Calculated properties

According to optB88-vdW//rev-vdW-DF2, the reaction HI* + Cl* → HCl* + I* on Co(0001) (remark: not checked against measurements) has a reaction energy for separately adsorbed reactants and products of -0.28 eV. According to r2SCAN+rVV10, the ligand transfer F* + GaCl3 → Cl* + GaFCl2, which hands Cl to a top Zr atom (originally bonded to 5 F and 3 O) on m-ZrO2(-111) fluorinated to 18.0 F per nm² (1.33 nm² surface cell) (remark: not checked against measurements; other bonds change too; the starting site has a lower form; the surface is metastable, as it has a lower form) has a ΔEr from isolated reactants to desorbed products of 0.75 eV, a ΔE from separated reactants to adsorbed products, prior to desorption of -0.61 eV and an energy to desorb the gaseous product of 1.36 eV. According to RPBE//r2SCAN+rVV10, the reaction IMe → C5H7N2* + H* (by C-H scission; IMe = 1,3-dimethylimidazol-2-ylidene) on W (110), bare (1.13 nm² supercell) (remark: not checked against measurements) has an annealed-surface reaction energy, separated reactants to adsorbed products of -1.95 eV. According to r2SCAN+rVV10//rev-vdW-DF2, the reaction CH3C(O)CC(CH2)O* → CH3C(O)CC(CH)O* + H* on Ir(211) (remark: not checked against measurements) has a reaction energy for separately adsorbed reactants and products of -0.48 eV. At the ωB97M-V//r2SCAN+rVV10 level, the reaction O-[C3H9Si]* + Ru(EtCp)(NC4H4) → O-Ru(NC4H4)* + [C3H9Si]EtCp (Ru(EtCp)(NC4H4) = (ethylcyclopentadienyl)(pyrrolyl)ruthenium) at a full inhibitor layer of (dimethylamino)trimethylsilane (bound by SiMe3(NMe2) + H* → SiC3H9* + C2H7N; 0.7 per nm²) on methylated amorphous SiO2 (a model of SiOCH), with 2.8 Si-CH3 and 1.4 OH per nm² (1.45 nm² cell) (remark: not checked against measurements; one patch of a glass that a learned potential made; the slab may have a lower form) shows a ΔE, separated reactants → adsorbed products of 2.36 eV and an overall energy change of reaction from isolated reactants to isolated products of 3.73 eV. According to RPBE//rev-vdW-DF2, SiCl2SiCl3(a) → SiCl3(a) + SiCl2(a), CoSi2(110), Co/Si termination (remark: not checked against measurements) has a reaction energy for separately adsorbed reactants and products of -0.37 eV. At the optB88-vdW//rev-vdW-DF2 level, the reaction AlH2Cl* → AlHCl* + H* on Al-terminated γ-TiAl(110) (remark: this method puts whole depositions too far uphill; a bond is so stretched that an adsorbate may be little more than its pieces) shows a reaction energy for separately adsorbed reactants and products of -0.25 eV. According to optB88-vdW//rev-vdW-DF2, COOH(ads) → CO2(ads) + H(ads) on NiSi(010) (Ni/Si termination, b < a < c) (remark: not checked against measurements) has a reaction energy for separately adsorbed reactants and products of -0.55 eV. According to r2SCAN+rVV10//rev-vdW-DF2, the reaction SiI2N(C(CH3)(NCH(CH3)2))(CH(CH3)2)* → SiIN(C(CH3)(NCH(CH3)2))(CH(CH3)2)* + I* on Co/Si-terminated CoSi(100) (remark: not checked against measurements; the slab's lower magnetic state isn't used) has a reaction energy for separately adsorbed reactants and products of -0.69 eV. At the optB88-vdW//rev-vdW-DF2 level, the elementary step CH2C(O)CHC(O)CHO* + * → CH2C(O)CHC(O)CO* + H* on Cu(111) (remark: not checked against measurements) shows a reaction energy for separately adsorbed reactants and products of 0.52 eV. At the rev-vdW-DF2//r2SCAN+rVV10 level, the reaction Et2S2 → C2H5S* + C2H5S* (Et2S2 = diethyl disulfide) on Ru (0001), bare (1.01 nm² supercell) (remark: not checked against measurements) shows an annealed-surface reaction energy, separated reactants to adsorbed products of -4.71 eV. At the r2SCAN+rVV10//rev-vdW-DF2 level, the elementary step CH2CHC(O)CHCHCHCH* + * → CH2CHC(O)CHCHCHC* + H* on Ni(111) (remark: not checked against measurements; close to its periodic image, so may depend on the cell's size) shows a reaction energy for separately adsorbed reactants and products of -0.02 eV. At the HSE06-D3(BJ)//r2SCAN+rVV10 with a ωB97M-V cluster correction level, the etch step H(g) → H (on its neighbour Si), with the surface's Ge-Si parted (the first reaction of H• near the Ge-Si dimer bond of (*Si)2(*SiH)GeH) on Si0.5Ge0.5(100)-(2×1), with one H on each dimer atom (one Si at the site coordinated before the step to H at 1.49 Å and Ge at 2.38, 2.39 and 2.44 Å, 1.22 nm² simulation cell) (remark: not checked against measurements; one random arrangement of the alloy) shows an E(product) − E(separated reactants) of -1.23 eV. At the r2SCAN+rVV10//rev-vdW-DF2 level, the reaction CH3CHC* → CH2CHC* + H* on Si-terminated TiSi(210) (axes b < c < a) (remark: not checked against measurements) shows a reaction energy for separately adsorbed reactants and products of 0.07 eV. At the optB88-vdW//rev-vdW-DF2 level, the elementary step Mo(CH2CHCH2)2* + * → Mo(CH2CHCH2)(CH2CHCH)* + H* on Mo(110) (remark: this method puts whole depositions too far uphill) shows a reaction energy for separately adsorbed reactants and products of -0.09 eV. According to RPBE//rev-vdW-DF2, the dissociation of adsorbed EtCpH into adsorbed EtCp and H on Rh(211) (EtCpH: 1-ethylcyclopentadiene) (remark: not checked against measurements) has a reaction energy for separately adsorbed reactants and products of -0.23 eV. According to PBE0-D3(BJ) on r2SCAN+rVV10 geometries, the reaction Si-O + HF → Si-F + H-O of one molecule with one Si-O bond in amorphous phase of Al2SiO5 (at one 1.72 Å bond between the attacked Si (bonded to 5 O) and the leaving O (bonded to 1 Si and 2 Al, at 98° and 132° to the bond), selected for its low transition state) (remark: the same calculation in r2SCAN+rVV10 missed its lab check on reaction energies; a learned potential made the glass; the search is unsure in glasses with a metal; the molecule splits at another bond first) has an E(product) − E(empty glass) − E(free molecule) of -0.46 eV. According to HSE06-D3(BJ)//r2SCAN+rVV10, the reaction O-H* + Hf(NMe2)4 → O-Hf(NMe2)3* + HNMe2 (Hf(NMe2)4 = tetrakis(dimethylamido)hafnium) at a full inhibitor layer of aniline (bound by aniline + OH* → C6H6N* + H2O; 3.6 per nm²) on (0001) surface of wurtzite CoO bearing 5.7 bridging OH groups per square nanometre, representing cobalt native oxide (1.40 nm² supercell) (remark: not checked against measurements; a product has no bond to the surface, and might desorb; a surface atom is drawn up, over an unknown barrier) has a ΔE, separated reactants → adsorbed products of -0.28 eV and an overall energy change of reaction from isolated reactants to isolated products of -0.01 eV. According to PBE0-D3(BJ) on r2SCAN+rVV10 geometries, the reaction Si-O + H2O → Si-OH + H-O of one molecule with one Si-O bond in amorphous phase of Hf2Si2O5N2 (arithmetic mean across 3 typical bonds) (remark: the same calculation in r2SCAN+rVV10 missed its lab check on reaction energies; a learned potential made the glass; the search is unsure in glasses with a metal; at some sites the attacked bond doesn't fully break) has an E(product) − E(empty glass) − E(free molecule) of 0.58 eV. At the rev-vdW-DF2//r2SCAN+rVV10 level, the etch step *In + *OH + HCl(g) → *In-Cl + H2O(g) (HCl turning OH into H2O, with its Cl going to In; once the site has reacted with 1 HCl) on clean amorphous InGaZnO4 surface (1.16 nm² surface cell) (remark: not checked against measurements; one patch of a glass that a learned potential made; other bonds change too; the reference surface relaxed to a lower form) shows a ΔEr from isolated reactants to desorbed products of -0.18 eV, a ΔE from separated reactants to adsorbed products, prior to desorption of -1.32 eV and an energy to desorb the gaseous product of 1.14 eV. At the optB88-vdW//rev-vdW-DF2 level, the PtF4* → PtF3* + F* step on the Si-terminated PtSi(011) slab (axes b < a < c) (remark: this method puts whole depositions too far uphill) shows a reaction energy for separately adsorbed reactants and products of -1.54 eV. According to r2SCAN+rVV10, the reaction OH* + PhPO3H2 → C6H6O3P* + H2O (PhPO3H2 = phenylphosphonic acid) on amorphous Al2O3 with 7.2 OH per nm² (1.11 nm² cell) (remark: not checked against measurements; one patch of a glass that a learned potential made; the slab has a lower form) has a ΔE, separated reactants → adsorbed products of -2.46 eV, an overall energy change of reaction from isolated reactants to isolated products of -1.33 eV and a ΔE_des (gaseous product) of 1.13 eV. At the rev-vdW-DF2 level, the dissociative step AlCl → Al + Cl with all species adsorbed on Al/Ni-terminated NiAl(110) (remark: this method puts whole depositions too far uphill) shows a reaction energy for separately adsorbed reactants and products of 1.08 eV. At the r2SCAN+rVV10//rev-vdW-DF2 level, the surface reaction Al(N(CH3)2)2Br(ads) → Al(N(CH3)2)2(ads) + Br(ads) on Al3Ti(110) with Al termination (remark: this method puts whole depositions too far uphill) shows a reaction energy for separately adsorbed reactants and products of 0.29 eV.